DFT results

When ordered Hf0.5Ti0.5Rh (100) in I4/mmm is calculated with r²SCAN, the vacuum work function is 4.2 eV.

We ran r²SCAN on Fe4N3 (112) in I4/mmm and found that its vacuum work function is 5.8 eV.

We ran r²SCAN on Nb2PtTe4 (101) in C2/m and found that its vacuum work function is 4.7 eV.

We ran PBEsol on the (11-20) surface of LiCuAl in P3m1 and found that its vacuum work function is 3.9 eV.

We ran PBEsol on Zr3Os3BP2 (20-21) in P-62m and found that its vacuum work function is 4.2 eV.

We ran r²SCAN on the (331) surface of Co2MnAl in Fm-3m and found that its vacuum work function is 4.4 eV.

When the (012) surface of CaSc3O5 in Cmcm is calculated with r²SCAN, the vacuum work function is 3.7 eV.

We ran r²SCAN on Ti3Al7 (11-1) in C2/m and found that its vacuum work function is 4.5 eV.

When Ba2PdGe (001) in P21/m is calculated with PBEsol, the vacuum work function is 1.8 eV.

When CrV2O5 (023) in Cmcm is calculated with r²SCAN, the vacuum work function is 4.4 eV.

When Pt11Ge6 (031) in C222 is calculated with r²SCAN, the vacuum work function is 5.1 eV.

When the (101) surface of MnSb2O6 in P42/mnm is calculated with r²SCAN, the vacuum work function is 5.6 eV.

We ran r²SCAN on Ca3RuO (110) in Pm-3m and found that its vacuum work function is 2.5 eV.

We ran r²SCAN on the (103) surface of Pt3Sb in I4/mmm and found that its vacuum work function is 4.6 eV.

When the (01-2) surface of La7Sc8ThO24 in P-1 is calculated with r²SCAN, the vacuum work function is 2.3 eV.

When MnFeSi2 (10-2) in P21 is calculated with r²SCAN, the vacuum work function is 4.5 eV.

We ran r²SCAN on Cu11As (10-11) in P-3m1 and found that its vacuum work function is 4.5 eV.

We ran r²SCAN on NiCu6Ge (113) in P4/mmm (no spin) and found that its vacuum work function is 4.7 eV.

We ran r²SCAN on the (312) surface of SrRh2P4 in I4/mmm and found that its vacuum work function is 3.9 eV.

When ordered RhIn0.8Al0.2 (010) in C2/m is calculated with r2SCAN+rVV10, the vacuum work function is 4.7 eV.

We ran r²SCAN on Gd3In5 (010) in Cmcm and found that its vacuum work function is 4.0 eV.

When the (10-17) surface of Hf3C in R-3m is calculated with r²SCAN, the vacuum work function is 3.6 eV.

We ran r²SCAN on MnFeGa2 (221) in P4/mmm and found that its vacuum work function is 4.3 eV.

When Ru2RhGe3 (010) in P212121 is calculated with r²SCAN, the vacuum work function is 4.6 eV.

We ran r²SCAN on the (21-30) surface of Zr3Nb2Ga3B in P63/mcm and found that its vacuum work function is 4.5 eV.

When MnPd3 (20-21) in P63/mmc is calculated with r²SCAN, the vacuum work function is 4.7 eV.

We ran r²SCAN on NbCoP (210) in Pnma and found that its vacuum work function is 4.4 eV.

We ran r²SCAN on ScTiSi (001) in P4/nmm and found that its vacuum work function is 3.0 eV.

We ran r²SCAN on MoPt2 (015) in Immm and found that its vacuum work function is 5.2 eV.

When IrPt3Si2 (102) in I-42d is calculated with r²SCAN, the vacuum work function is 5.1 eV.

We ran r²SCAN on NiPt3Al6 (0001) in P-3m1 (no spin) and found that its vacuum work function is 4.2 eV.

When LiAu7 (112) in I4/mmm is calculated with r²SCAN, the vacuum work function is 4.7 eV.